Calculated properties

crystal; space group; system; functional; result
Pd5GaP; P4/mmm; (101)-oriented surface, Pd termination above Pd and Pd and, on the other side, Pd termination above Pd and GaP; r2SCAN meta-GGA; "average surface formation energy 1.48 J/m2; azimuthally averaged mean surface stress (tensile > 0) 1.9 N/m"
Mg2CrRh5B2; P4/mbm; (100) surface, ending in Mg over Rh and, on the other side, ending in B over Rh; r2SCAN meta-GGA; "average surface formation energy 2.08 J/m2; azimuthally averaged mean surface stress (tensile > 0) 0.4 N/m"
NdOs4P12; Im-3; (211) surface, ending in P over NdOs2 and, on the other side, ending in P over P, P, P and Os2P2; r2SCAN meta-GGA; "average surface formation energy 1.86 J/m2; azimuthally averaged mean surface stress (tensile > 0) -0.2 N/m"
Hf2Al3; Fdd2; (010)-oriented surface, Al termination above Hf and, on the other side, Hf termination above Al; r2SCAN meta-GGA; "average surface formation energy 2.20 J/m2; azimuthally averaged mean surface stress (tensile > 0) 1.4 N/m"
DyCuGe; P63mc; (0001)-oriented surface, a half layer of Dy termination above Cu and, on the other side, a half layer of Dy termination above Ge; r2SCAN meta-GGA; "average surface formation energy 1.64 J/m2; azimuthally averaged mean surface stress (tensile > 0) 0.9 N/m"
Sr2Au3Si; Pmm2; (111)-oriented surface, AuSi termination above 2 Sr and, on the other side, Au termination above Au and 2 Sr; r2SCAN meta-GGA; "average surface formation energy 0.65 J/m2; azimuthally averaged mean surface stress (tensile > 0) 0.6 N/m"
Sn3IrS8; R-3m; (10-17) surface, ending in S (out of 3 S) over S, 2 S (out of 3 S), 2 Sn, S (out of 3 S) and S and, on the other side, ending in 2 S (out of 3 S) over S (out of 3 S), S, SnIr, 2 S (out of 3 S) and 2 Sn; r²SCAN+rVV10; "average surface formation energy 0.35 J/m2; azimuthally averaged mean surface stress (tensile > 0) 0.0 N/m"
MgCd4Te5; I-4m2; (001)-oriented surface, a half layer of Cd termination above Te, Cd, Te, Cd, Te and Cd and, on the other side, a half layer of Cd termination above Te and Mg; r²SCAN+rVV10; "average surface formation energy 0.45 J/m2; azimuthally averaged mean surface stress (tensile > 0) 0.0 N/m"
double perovskite Ca2CoWO6; -; (001)-oriented surface, 2 O termination above CoW and, on the other side, Ca2O2 termination above 2 O; r²SCAN+U; "average surface formation energy 1.33 J/m2; energy of occupied surface states above the valence band maximum 0.34 eV; azimuthally averaged mean surface stress (tensile > 0) 1.0 N/m"
Sn2S3; P21/m; (001)-oriented surface, Sn termination above S and, on the other side, S termination above Sn; r²SCAN+rVV10; "average surface formation energy 0.32 J/m2; azimuthally averaged mean surface stress (tensile > 0) 0.6 N/m"
MgIr3Si7; R-3c; (0001)-oriented surface, Mg termination above 3 Si and, on the other side, 3 Si termination above Ir3Si; r2SCAN meta-GGA; "average surface formation energy 1.57 J/m2; azimuthally averaged mean surface stress (tensile > 0) 0.3 N/m"
Ti4O; Pmmm; (011)-oriented surface, 2 Ti termination above Ti2O2 and, on the other side, 2 Ti termination above Ti2O; r2SCAN meta-GGA; "average surface formation energy 2.17 J/m2; azimuthally averaged mean surface stress (tensile > 0) 1.7 N/m"
TiCr2; Fd-3m; (111) surface, ending in Ti over Cr and, on the other side, ending in 3 Cr over Ti; r2SCAN meta-GGA; "average surface formation energy 3.41 J/m2; azimuthally averaged mean surface stress (tensile > 0) 1.8 N/m"
MgCdO2; R-3m; (10-17)-oriented surface, a half layer of O termination above Mg and, on the other side, a half layer of O termination above Cd; r2SCAN meta-GGA; "average surface formation energy 1.24 J/m2; energy of occupied surface states above the valence band maximum 0.54 eV; depth of empty surface states below the conduction band minimum 0.31 eV; azimuthally averaged mean surface stress (tensile > 0) 1.6 N/m"
La4Ni2Zn3; P2/m; (001)-oriented surface, La termination above La and Ni and, on the other side, Zn termination above Zn; r2SCAN meta-GGA; "average surface formation energy 0.93 J/m2; azimuthally averaged mean surface stress (tensile > 0) -0.1 N/m"
SrHgSn; P63mc; (10-10)-oriented surface, 2 Sr termination above HgSn and, on the other side, HgSn termination above HgSn; r2SCAN meta-GGA; "average surface formation energy 0.86 J/m2; azimuthally averaged mean surface stress (tensile > 0) 0.2 N/m"
Sc6FeAs2; P-62m; (11-20) surface, ending in Sc over 2 Sc and, on the other side, ending in 2 Sc over FeAs2; r2SCAN meta-GGA; "average surface formation energy 1.11 J/m2; azimuthally averaged mean surface stress (tensile > 0) 1.7 N/m"
Mg2InN; P63/mmc; (0001)-oriented surface, In termination above Mg and, on the other side, Mg termination above N; r2SCAN meta-GGA; "average surface formation energy 0.70 J/m2; azimuthally averaged mean surface stress (tensile > 0) 0.4 N/m"
Bi4As3S; Pm; (10-1)-oriented surface, 2 Bi termination above AsS and, on the other side, 2 As termination above 2 Bi; r²SCAN+rVV10; "average surface formation energy 0.48 J/m2; azimuthally averaged mean surface stress (tensile > 0) 1.0 N/m"
Sr3Mg2In; P-3m1; (0001)-oriented surface, Mg termination above Sr and Mg and, on the other side, Sr termination above Mg; r2SCAN meta-GGA; "average surface formation energy 0.61 J/m2; azimuthally averaged mean surface stress (tensile > 0) 0.2 N/m"
Ta5Mn; P4/mmm; (100)-oriented surface, 3 Ta termination above Ta2Mn and, on the other side, Ta2Mn termination above 3 Ta; r2SCAN meta-GGA; "average surface formation energy 2.99 J/m2; azimuthally averaged mean surface stress (tensile > 0) 2.5 N/m"
Zr5NiSb3; P63/mcm; (0001)-oriented surface, Zr2Ni termination above Zr3Sb3 and, on the other side, Zr3Sb3 termination above Zr2Ni; r2SCAN meta-GGA; "average surface formation energy 1.41 J/m2; azimuthally averaged mean surface stress (tensile > 0) 1.4 N/m"
HfZrN; P3m1; (10-11)-oriented surface, Zr termination above N and, on the other side, Hf termination above N; r2SCAN meta-GGA; "average surface formation energy 1.66 J/m2; azimuthally averaged mean surface stress (tensile > 0) 2.1 N/m"
Ga8As7N; F-43m; (111)-oriented surface, a half layer of Ga termination above 3 Ga and, on the other side, a half layer of Ga termination above As3N; r2SCAN meta-GGA; "average surface formation energy 1.02 J/m2; azimuthally averaged mean surface stress (tensile > 0) 0.9 N/m"
Nb4FeP; P4/mcc; (110)-oriented surface, 1.5 Nb (out of 2 Nb) termination above Nb and, on the other side, 0.5 Nb (out of 2 Nb) termination above Nb; r2SCAN meta-GGA; "average surface formation energy 2.72 J/m2; azimuthally averaged mean surface stress (tensile > 0) 0.2 N/m"
YCr6Ge6; Amm2; (100) surface, ending in 2 Ge over Ge and, on the other side, ending in Ge over 3 Cr; r2SCAN meta-GGA; "average surface formation energy 1.37 J/m2; azimuthally averaged mean surface stress (tensile > 0) 1.4 N/m"
Ti5Mn4Fe; P4/mmm; (001)-oriented surface, Ti termination above Mn, Ti, Mn and Ti and, on the other side, Mn termination above Ti, Mn, Ti and Fe; r2SCAN meta-GGA; "average surface formation energy 1.68 J/m2; azimuthally averaged mean surface stress (tensile > 0) 2.2 N/m"
NdP3O9; C2221; (001) surface, ending in half a plane of O over O and PO3; r2SCAN meta-GGA; "average surface formation energy 0.86 J/m2; energy of occupied surface states above the valence band maximum 1.13 eV; depth of empty surface states below the conduction band minimum 2.61 eV; azimuthally averaged mean surface stress (tensile > 0) 0.8 N/m"
Zr2VFe3; R-3m; (01-12)-oriented surface, Zr termination above 2 Fe and, on the other side, VFe termination above Zr; r2SCAN meta-GGA; "average surface formation energy 2.44 J/m2; azimuthally averaged mean surface stress (tensile > 0) 1.5 N/m"
Cu3Au-type Mn3Ge; -; (110)-oriented surface, MnGe termination above 2 Mn and, on the other side, 2 Mn termination above MnGe; r2SCAN meta-GGA; "average surface formation energy 1.57 J/m2; azimuthally averaged mean surface stress (tensile > 0) 0.9 N/m"
GeSi64; P-43m; (111)-oriented surface, 16 Si termination above 15 Si and, on the other side, Ge termination above 16 Si; r2SCAN meta-GGA; "average surface formation energy 1.42 J/m2; azimuthally averaged mean surface stress (tensile > 0) 0.4 N/m"
Ca13Al14; C2/m; (001)-oriented surface, Al termination above CaAl2 and, on the other side, 2 Ca termination above Al; r2SCAN meta-GGA; "average surface formation energy 0.84 J/m2; azimuthally averaged mean surface stress (tensile > 0) 0.4 N/m"